Formula; System; Method; Remark; Initial-state ΔBE(Sc 2p) vs. defect-free crystal (single atom at r = 3.0 Å from defect center) [eV]; Initial-state ΔBE(Sc 2p) vs. defect-free crystal (single atom at r = 3.2 Å from defect center) [eV]; Initial-state Sc 2p BE shift vs. pristine bulk (one atom at 3.3 Å from the defect center, lower-valued of 2 distinct environments there) [eV]; Initial-state Sc 2p core-level binding energy shift relative to the pristine crystal for an atom 3.3 Å from the defect center (higher value of 2 inequivalent site types at that distance) [eV]; Initial-state Sc 2p BE shift vs. pristine bulk (one atom at 3.5 Å from the defect center, lower-valued of 2 distinct environments there) [eV]; Initial-state Sc 2p core-level binding energy shift relative to the pristine crystal for an atom 3.5 Å from the defect center (higher value of 2 inequivalent site types at that distance) [eV]
cubic scandium sesquioxide; (V(Sc)–H(i)) defect complex, q = -2, 6-fold coordinated Sc site, host Sc–O bond lengths 2.08–2.16 Å; r2SCAN; such values missed their lab check, which had only other elements; -0.45; -0.30; -0.63; -0.25; -0.80; -0.67